[PBEsol] Mg12Ag2AlGa in Cmmm, +1% biaxial strain in the (001) plane: unit-cell parameter a = 6.485 angstrom, b-axis length = 16.07 angstrom, cell length c = 6.307 angstrom, ρ = 3.052 g/cc, average nearest-neighbor distance = 2.940 angstrom, minimum distance from Al to its nearest neighbors = 2.898 angstrom